First-principles data

We ran r2SCAN meta-GGA on Ti2In in I4/mmm and found that its volume is 18.4 Å³ per atom.
We ran HSE06 hybrid DFT on Au2AgSn in P4/mmm and found that its density of states within about 0.4 eV of the Fermi level is 0.259 states/eV per atom.